NbO(AsO4) (P212121)
functional: r2SCAN meta-GGA
shear modulus: 42.5 GPa
Young's modulus (Y): 101 GPa

Fe<sub>2</sub>Co (Cmcm)
functional: r2SCAN meta-GGA
shear modulus: 107 GPa
Young's modulus (Y): 271 GPa

Ag<sub>4</sub>MoO<sub>5</sub> (I-4)
functional: r2SCAN+U
shear modulus: 7 GPa
Young's modulus (Y): 19 GPa

yttrium orthoaluminate perovskite
functional: r2SCAN meta-GGA
shear modulus: 125 GPa
Young's modulus (Y): 314 GPa

CaAl2Si2-type BaCd<sub>2</sub>As<sub>2</sub> (P-3m1)
functional: r2SCAN+rVV10
shear modulus: 30 GPa
Young's modulus (Y): 76 GPa

K<sub>6</sub>AlO<sub>3</sub> (P-1)
functional: r2SCAN meta-GGA
shear modulus: 3 GPa
Young's modulus (Y): 8 GPa

SrSn<sub>2</sub>S<sub>3</sub> (Imm2)
functional: r2SCAN+rVV10
shear modulus: 25 GPa
Young's modulus (Y): 62 GPa

PtAu<sub>3</sub>H<sub>2</sub> (Cmcm)
functional: r2SCAN+D4
shear modulus: 13.4 GPa
Young's modulus (Y): 38.4 GPa

CsZnBiAs (I4/mmm)
functional: r2SCAN+rVV10
shear modulus: 13 GPa
Young's modulus (Y): 33 GPa

Ga<sub>11</sub>SiO<sub>18</sub> (Cm)
functional: r2SCAN meta-GGA
shear modulus: 67 GPa
Young's modulus (Y): 178 GPa

Zr2Al5Si (P21/m)
functional: r2SCAN meta-GGA
shear modulus: 95 GPa
Young's modulus (Y): 224 GPa

HfTiAlN (P6<sub>3</sub>mc)
functional: GGA-PBEsol
shear modulus: 116 GPa
Young's modulus (Y): 280 GPa

Ni<sub>5</sub>SiO<sub>8</sub> (F-43m)
functional: r2SCAN+U
shear modulus: 82 GPa
Young's modulus (Y): 217 GPa

ThRu<sub>4</sub>As<sub>10</sub>P<sub>2</sub> (Pmmm)
functional: r2SCAN meta-GGA
shear modulus: 101 GPa
Young's modulus (Y): 245 GPa

CsLaNi<sub>3</sub>Hf<sub>2</sub>Te<sub>6</sub> (P31m)
functional: r2SCAN meta-GGA
shear modulus: 10 GPa
Young's modulus (Y): 25 GPa

Mn<sub>3</sub>Fe<sub>4</sub>Co<sub>8</sub>Ga (P4/mmm)
functional: r2SCAN meta-GGA
shear modulus: 119 GPa
Young's modulus (Y): 297 GPa

La<sub>3</sub>Ge<sub>6</sub>N<sub>11</sub> (P4bm)
functional: r2SCAN meta-GGA
shear modulus: 74 GPa
Young's modulus (Y): 181 GPa

Sr<sub>5</sub>Al<sub>2</sub>Sb<sub>6</sub> (Pbam)
functional: r2SCAN+rVV10
shear modulus: 27 GPa
Young's modulus (Y): 66 GPa
lab value: Sr5Al2Sb6 (Pnma): shear modulus 18.9 GPa (speed of sound)

Ba<sub>10</sub>Mg<sub>2</sub>Al<sub>2</sub>OsTa<sub>2</sub>W<sub>3</sub>O<sub>30</sub> (Immm)
functional: r2SCAN+U
shear modulus: 92 GPa
Young's modulus (Y): 231 GPa

Ni<sub>6</sub>Zr<sub>7</sub>S<sub>14</sub> (P3)
functional: r2SCAN meta-GGA
shear modulus: 55 GPa
Young's modulus (Y): 141 GPa

Cs<sub>2</sub>Cd<sub>2</sub>Te<sub>3</sub> (C2/c)
functional: r2SCAN meta-GGA
shear modulus: 9 GPa
Young's modulus (Y): 24 GPa

copper(II) tungstate (P2<sub>1</sub>/c)
functional: r2SCAN+U
shear modulus: 16 GPa
Young's modulus (Y): 40 GPa

KYTe<sub>2</sub> (R-3m)
functional: r2SCAN meta-GGA
shear modulus: 19 GPa
Young's modulus (Y): 48 GPa

HfSi2 (Fddd)
functional: r2SCAN meta-GGA
shear modulus: 111 GPa
Young's modulus (Y): 264 GPa

Ti<sub>6</sub>Ru<sub>5</sub>OsP<sub>6</sub> (Amm2)
functional: r2SCAN+rVV10
shear modulus: 114 GPa
Young's modulus (Y): 296 GPa

CuAlGeSiN<sub>4</sub> (Pc)
functional: r2SCAN meta-GGA
shear modulus: 117 GPa
Young's modulus (Y): 297 GPa

anatase-type stannic oxide
functional: r2SCAN meta-GGA
shear modulus: 55 GPa
Young's modulus (Y): 149 GPa
lab value: SnO2 (P42/mnm): shear modulus 101.7 GPa, Young's modulus 263 GPa (298 K)

LaCuO3 (R-3c)
functional: r2SCAN+U
shear modulus: 71 GPa
Young's modulus (Y): 187 GPa

YHfN<sub>2</sub> (R-3m)
functional: r2SCAN meta-GGA
shear modulus: 164 GPa
Young's modulus (Y): 396 GPa

BaNd<sub>2</sub>BeO<sub>5</sub> (I4/mcm)
functional: r2SCAN meta-GGA
shear modulus: 85 GPa
Young's modulus (Y): 214 GPa

Sb2O2ClF (P-1)
functional: r2SCAN+rVV10
shear modulus: 12 GPa
Young's modulus (Y): 32 GPa

aluminium chloride (R-3c)
functional: r2SCAN meta-GGA
shear modulus: 37 GPa
Young's modulus (Y): 86 GPa